Simulation summary

| Crystal | Symmetry | System | Method | Remark | Result |
|---|---|---|---|---|---|
| Cd3Hg2Te5 | Cm | neutral Hg vacancy (site 1 of 2), 30-atom cell, from the pure elements | SOGGA | doubtful: it includes the strain energy of another functional's geometry | defect formation energy 2.0 eV |
| AlInN6Sc4 | Pmm2, orthorhombic | Pb at the In position (PbIn), 1-in-4 replacement | DFT-r2SCAN | - | substitution energy 3.0 eV |
| AlPd2Zr3 | P4/mmm, tetragonal | Ta at the Zr position (TaZr) (next to 4 Al, 4 Pd and 4 Zr), 1-in-12 replacement | AM05 | - | density of states within about 0.4 eV of the Fermi level 0.888 states/eV per atom |
| MgHfAs2 | - | (11-20) film, about 8 Å thick (on the ordered crystal's own axes), with P for the outermost As | TASK | - | ionization potential 4.2 eV |
| Cs2LaO6Ru | I4/mmm, tetragonal | - | DFT-PBEsol | - | density of states within about 0.4 eV of the Fermi level 0.534 states/eV per atom |
| Al6C3N2 | R-3m, rhombohedral | P at the C position (PC) (4-fold site), 1-in-12 replacement | DFT-PBEsol | doubtful | net spin moment of the cell 0.117 μB; largest spin moment on one atom 0.002 μB |
| Nb5Ta2 | C2/m, monoclinic | neutral vacant Nb site (VNb) (next to 5 Nb and 3 Ta), 28-atom supercell | r²SCAN+SOC | - | density of states within about 0.4 eV of the Fermi level 1.222 states/eV per atom |
| Cd2S3Se2Zn3 | Cm, monoclinic | neutral vacant Cd site (VCd) (next to 1 S and 3 Se), 30-atom supercell | DFT-PBEsol | - | calculated widest gap near the Fermi level 0.871 eV; calculated gap between filled and empty levels 0.000 eV |
| Hf3In3Rh2 | P31m, trigonal | neutral antisite Rh on the Hf sublattice (RhHf), relative to the pure elements, supercell of 48 atoms | r²SCAN-L | doubtful: it includes the strain energy of another functional's geometry | defect formation energy 1.1 eV |
| AlInLa | Pnma, orthorhombic | neutral antisite In on the La sublattice (InLa), 24-atom supercell | DFT-r2SCAN | - | density of states within about 0.4 eV of the Fermi level 0.595 states/eV per atom |
| Nb2PtTe6 | C2/m, monoclinic | Zr at the Nb position (ZrNb), 1-in-10 replacement | rVV10 | - | substitution energy -1.0 eV |
| PdTi | - | (010) surface slab, about 11 Å thick, orientation given in the ordered crystal's axes, with gold in place of the outermost palladium | DFT-HSE06 | - | calculated band gap 0.0 eV |
| D022 tantalum trialuminide | - | Nb at the Ta position (NbTa), 1-in-9 replacement | DFT-PBEsol | - | density of states within about 0.4 eV of the Fermi level 0.182 states/eV per atom |
| SnTa2V3 | P6_3/mmc, hexagonal | - | rev-vdW-DF2 | doubtful: it includes the strain energy of another functional's geometry | energy of formation 0.0 eV per atom |
| AgPd2Sn | Fm-3m, cubic | (110) surface plane, 9.0 Å thin film | rev-vdW-DF2 | doubtful: it includes the strain energy of another functional's geometry | surface energy 1.1 J/m² |
| CuMoRh2 | I4/mmm, tetragonal | - | HSE03 | - | density of states within about 0.4 eV of the Fermi level 0.434 states/eV per atom; shear modulus (Hill average) 110.3 GPa; Young's modulus (Hill average) 290.8 GPa; Poisson's ratio (Hill average) 0.318; longitudinal speed of sound in a polycrystal 6.059 km/s; transverse speed of sound in a polycrystal 3.133 km/s |
| In2GeSiO7 | Cm | Pb substituting for In, 1 in 6 | GAM | - | net spin moment of the cell 0.926 μB; largest spin moment on one atom 0.256 μB |
| Ni2PdSi4 | R-3m, rhombohedral | Al at the Si position (AlSi) (9-fold site), 1-in-16 replacement | DFT-HSE06 | - | substitution energy -0.5 eV |
| As2La4SbTe | P2/m, monoclinic | - | SCAN+rVV10 | - | density of states within about 0.4 eV of the Fermi level 0.303 states/eV per atom |
| BiCaLi | Pnma, orthorhombic | (001) surface plane, 12.6 Å thin film | DFT-HSE06 | - | calculated smallest direct gap 0.950 eV |
| CGeSi2 | Pmm2, orthorhombic | Sn at the Si position (SnSi) (site 6 of 6), 1-in-24 replacement | DFT (LDA) | - | density of states within about 0.4 eV of the Fermi level 0.128 states/eV per atom |
| AgW5 | Cmmm, orthorhombic | (100) surface plane, 9.1 Å thin film | DFT-r2SCAN | - | calculated band gap 0.0 eV |
| In5Te8Zn | C2, monoclinic | neutral interstitial Zn (Zn_i), relative to the pure elements, supercell of 28 atoms | BEEF-vdW | doubtful: it includes the strain energy of another functional's geometry | defect formation energy 0.5 eV |
| Sb2Ti5Zn | I4/mcm, tetragonal | (101) surface plane, 11.4 Å thin film | DFT-HSE06 | doubtful: it includes the strain energy of another functional's geometry | surface energy 1.6 J/m² |
| CaIr2Zn4 | I4/mmm | (101) surface, 4.1 Å film | DFT-HSE06 | - | calculated band gap 0.0 eV |
| Pt2Se10Sn2Ti | - | neutral vacant Se site (VSe) (next to 1 Pt and 2 Sn) in a sheet, 30-atom supercell | TM | - | work function 5.1 eV |
| CLiNS | Pnma, orthorhombic | (010) surface plane, 5.4 Å thin film | DFT-r2SCAN | - | surface energy 0.2 J/m² |
| PtRu2Ta | P4/mmm, tetragonal | neutral vacant Ta site (VTa), 32-atom supercell | DFT-r2SCAN | - | mean outward shift of the defect site's first shell of neighbours -0.022 Å; largest shift of a host atom 0.031 Å |
| Ni7PtCu | Fmm2 | - | DFT-r2SCAN | - | density 10.96 g/cm³; mean distance to the nearest neighbour 2.446 Å; lattice constant a 3.560 Å; lattice constant b 10.71 Å; lattice constant c 10.64 Å; mean distance from Ni to its 12 nearest neighbours 2.509 Å |
| AuCuIn6Pd8 | I4/mmm, tetragonal | - | DFT-r2SCAN | - | energy of formation -0.5 eV per atom |
| Cs4O5Sb2 | Cm, monoclinic | - | MACE-MPA-0+D3(BJ) (machine-learned potential) | - | energy of formation -1.7 eV per atom |
| GaInPSb | P3m1, trigonal | Sn at the In position (SnIn), dopant: Sn, 25% | DFT-r2SCAN | - | lattice constant a 4.259 Å; lattice constant c 7.046 Å; mean distance from the doped site to its 4 nearest neighbours 2.715 Å; change in volume per atom 0.896 % |